Computed values

r2SCAN meta-GGA gives NbV2Rh3 (P4/mmm) a Drude plasma frequency of 5.25 eV, a r.m.s. Fermi speed of 4.59 ×10⁵ m/s, a product of resistivity and mean free path of 9.06 ×10⁻¹⁶ Ω m², a minimum plasma frequency of 3.64 eV, a plasma frequency along the direction where it is highest of 5.90 eV and a ρλ product along the best axis of 7.20 ×10⁻¹⁶ Ω m².

r2SCAN meta-GGA predicts that TiV6Cr2 (C2/m) has a Drude plasma frequency of 4.31 eV, a r.m.s. Fermi speed of 2.76 ×10⁵ m/s, a product of resistivity and mean free path of 7.92 ×10⁻¹⁶ Ω m², a minimum plasma frequency of 3.45 eV, a plasma frequency along the direction where it is highest of 5.48 eV and a ρλ product along the best axis of 4.88 ×10⁻¹⁶ Ω m².

r2SCAN meta-GGA predicts that Ta6W (R-3) has a Drude plasma frequency of 6.71 eV, a r.m.s. Fermi speed of 5.46 ×10⁵ m/s, a product of resistivity and mean free path of 6.47 ×10⁻¹⁶ Ω m², a minimum plasma frequency of 6.52 eV, a plasma frequency along the direction where it is highest of 6.81 eV and a ρλ product along the best axis of 6.42 ×10⁻¹⁶ Ω m².

r2SCAN meta-GGA gives HfNbZn₆ (P4/mmm) a Drude plasma frequency of 4.08 eV, a r.m.s. Fermi speed of 4.69 ×10⁵ m/s, a product of resistivity and mean free path of 15.0 ×10⁻¹⁶ Ω m², a minimum plasma frequency of 3.60 eV, a plasma frequency along the direction where it is highest of 4.29 eV and a ρλ product along the best axis of 13.3 ×10⁻¹⁶ Ω m².

r2SCAN meta-GGA predicts that Nb₄Ta₃Zr (P4/mmm) has a Drude plasma frequency of 7.20 eV, a r.m.s. Fermi speed of 4.92 ×10⁵ m/s, a product of resistivity and mean free path of 4.99 ×10⁻¹⁶ Ω m², a minimum plasma frequency of 7.05 eV, a plasma frequency along the direction where it is highest of 7.28 eV and a ρλ product along the best axis of 4.92 ×10⁻¹⁶ Ω m².

r2SCAN meta-GGA predicts that CoIr₄Sc₅ (P4/mmm) has a Drude plasma frequency of 4.00 eV, a r.m.s. Fermi speed of 6.90 ×10⁵ m/s, a product of resistivity and mean free path of 22.7 ×10⁻¹⁶ Ω m², a minimum plasma frequency of 3.53 eV, a plasma frequency along the direction where it is highest of 4.80 eV and a ρλ product along the best axis of 16.3 ×10⁻¹⁶ Ω m².

r2SCAN meta-GGA predicts that As₄Rh₆Y (P-6m2) has a Drude plasma frequency of 2.63 eV, a r.m.s. Fermi speed of 2.90 ×10⁵ m/s, a product of resistivity and mean free path of 22.0 ×10⁻¹⁶ Ω m², a minimum plasma frequency of 2.54 eV, a plasma frequency along the direction where it is highest of 2.79 eV and a ρλ product along the best axis of 20.2 ×10⁻¹⁶ Ω m².

r2SCAN meta-GGA gives AgAl₇ (R-3m) a Drude plasma frequency of 8.79 eV, a r.m.s. Fermi speed of 12.1 ×10⁵ m/s, a product of resistivity and mean free path of 8.22 ×10⁻¹⁶ Ω m², a minimum plasma frequency of 8.30 eV, a plasma frequency along the direction where it is highest of 9.02 eV and a ρλ product along the best axis of 7.71 ×10⁻¹⁶ Ω m².

r2SCAN meta-GGA predicts that MoNbW (C2/m) has a Drude plasma frequency of 7.12 eV, a r.m.s. Fermi speed of 8.33 ×10⁵ m/s, a product of resistivity and mean free path of 8.44 ×10⁻¹⁶ Ω m², a minimum plasma frequency of 7.03 eV, a plasma frequency along the direction where it is highest of 7.26 eV and a ρλ product along the best axis of 8.29 ×10⁻¹⁶ Ω m².

r2SCAN meta-GGA predicts that As₄HfNi₃PdTiZr (Pm) has a Drude plasma frequency of 0.87 eV, a r.m.s. Fermi speed of 1.84 ×10⁵ m/s, a product of resistivity and mean free path of 131 ×10⁻¹⁶ Ω m², a minimum plasma frequency of 0.53 eV, a plasma frequency along the direction where it is highest of 1.08 eV and a ρλ product along the best axis of 79.0 ×10⁻¹⁶ Ω m².

r2SCAN meta-GGA predicts that Ca₂Ge₄Ni₃Ru (P-4m2) has a Drude plasma frequency of 4.15 eV, a r.m.s. Fermi speed of 5.18 ×10⁵ m/s, a product of resistivity and mean free path of 15.8 ×10⁻¹⁶ Ω m², a minimum plasma frequency of 3.28 eV, a plasma frequency along the direction where it is highest of 4.52 eV and a ρλ product along the best axis of 13.0 ×10⁻¹⁶ Ω m².

r2SCAN meta-GGA predicts that TcZn₃Zr₄ (P4/mmm) has a Drude plasma frequency of 2.93 eV, a r.m.s. Fermi speed of 3.66 ×10⁵ m/s, a product of resistivity and mean free path of 21.9 ×10⁻¹⁶ Ω m², a minimum plasma frequency of 1.92 eV, a plasma frequency along the direction where it is highest of 3.33 eV and a ρλ product along the best axis of 17.6 ×10⁻¹⁶ Ω m².

r2SCAN meta-GGA gives Ce₃NiSi₃ (Imm2) a Drude plasma frequency of 1.39 eV, a r.m.s. Fermi speed of 1.24 ×10⁵ m/s, a product of resistivity and mean free path of 38.2 ×10⁻¹⁶ Ω m², a minimum plasma frequency of 0.78 eV, a plasma frequency along the direction where it is highest of 1.69 eV and a ρλ product along the best axis of 25.2 ×10⁻¹⁶ Ω m².

r2SCAN meta-GGA predicts that Ag₃Ba₆O (Cmc2₁) has a Drude plasma frequency of 1.32 eV, a r.m.s. Fermi speed of 1.76 ×10⁵ m/s, a product of resistivity and mean free path of 54.9 ×10⁻¹⁶ Ω m², a minimum plasma frequency of 1.23 eV, a plasma frequency along the direction where it is highest of 1.39 eV and a ρλ product along the best axis of 51.6 ×10⁻¹⁶ Ω m².

r2SCAN meta-GGA predicts that AlGe₃Pt₄Sr₂ (P-4m2) has a Drude plasma frequency of 4.41 eV, a r.m.s. Fermi speed of 5.40 ×10⁵ m/s, a product of resistivity and mean free path of 14.2 ×10⁻¹⁶ Ω m², a minimum plasma frequency of 2.48 eV, a plasma frequency along the direction where it is highest of 5.11 eV and a ρλ product along the best axis of 10.6 ×10⁻¹⁶ Ω m².

r2SCAN meta-GGA gives Mg2Ir3Si (Cmmm) a Drude plasma frequency of 5.78 eV, a r.m.s. Fermi speed of 10.1 ×10⁵ m/s, a product of resistivity and mean free path of 15.1 ×10⁻¹⁶ Ω m², a minimum plasma frequency of 5.39 eV, a plasma frequency along the direction where it is highest of 6.06 eV and a ρλ product along the best axis of 13.6 ×10⁻¹⁶ Ω m².

r2SCAN meta-GGA predicts that AgBPt₄ (C2/c) has a Drude plasma frequency of 4.44 eV, a r.m.s. Fermi speed of 5.55 ×10⁵ m/s, a product of resistivity and mean free path of 14.6 ×10⁻¹⁶ Ω m², a minimum plasma frequency of 3.96 eV, a plasma frequency along the direction where it is highest of 4.78 eV and a ρλ product along the best axis of 13.1 ×10⁻¹⁶ Ω m².

r2SCAN meta-GGA gives PdPt₂Sn₃Y₃ (P-62m) a Drude plasma frequency of 3.14 eV, a r.m.s. Fermi speed of 5.13 ×10⁵ m/s, a product of resistivity and mean free path of 26.3 ×10⁻¹⁶ Ω m², a minimum plasma frequency of 2.61 eV, a plasma frequency along the direction where it is highest of 3.99 eV and a ρλ product along the best axis of 15.9 ×10⁻¹⁶ Ω m².

r2SCAN meta-GGA predicts that Au₂Si₂Y (I4/mmm) has a Drude plasma frequency of 4.94 eV, a r.m.s. Fermi speed of 8.29 ×10⁵ m/s, a product of resistivity and mean free path of 17.6 ×10⁻¹⁶ Ω m², a minimum plasma frequency of 4.74 eV, a plasma frequency along the direction where it is highest of 5.03 eV and a ρλ product along the best axis of 16.4 ×10⁻¹⁶ Ω m².

r2SCAN meta-GGA predicts that In₃IrK (Pm-3m) has a Drude plasma frequency of 2.82 eV, a r.m.s. Fermi speed of 3.78 ×10⁵ m/s and a product of resistivity and mean free path of 24.7 ×10⁻¹⁶ Ω m².

r2SCAN+U+rVV10 predicts that KTl3Mn2Cl9 (P-3m1) has a Drude plasma frequency of 0.85 eV, a r.m.s. Fermi speed of 2.35 ×10⁵ m/s, a product of resistivity and mean free path of 162 ×10⁻¹⁶ Ω m², a minimum plasma frequency of 0.12 eV, a plasma frequency along the direction where it is highest of 1.04 eV and a ρλ product along the best axis of 109 ×10⁻¹⁶ Ω m².

r2SCAN meta-GGA predicts that Cu₂GaIr (F-43m) has a Drude plasma frequency of 6.81 eV, a r.m.s. Fermi speed of 8.08 ×10⁵ m/s and a product of resistivity and mean free path of 8.93 ×10⁻¹⁶ Ω m².

r2SCAN meta-GGA gives MgZn (Cmmm) a Drude plasma frequency of 7.72 eV, a r.m.s. Fermi speed of 11.4 ×10⁵ m/s, a product of resistivity and mean free path of 9.80 ×10⁻¹⁶ Ω m², a minimum plasma frequency of 7.10 eV, a plasma frequency along the direction where it is highest of 8.12 eV and a ρλ product along the best axis of 9.32 ×10⁻¹⁶ Ω m².

r2SCAN meta-GGA gives AuCu₅ (Cmmm) a Drude plasma frequency of 7.93 eV, a r.m.s. Fermi speed of 10.1 ×10⁵ m/s, a product of resistivity and mean free path of 8.39 ×10⁻¹⁶ Ω m², a minimum plasma frequency of 7.72 eV, a plasma frequency along the direction where it is highest of 8.31 eV and a ρλ product along the best axis of 7.97 ×10⁻¹⁶ Ω m².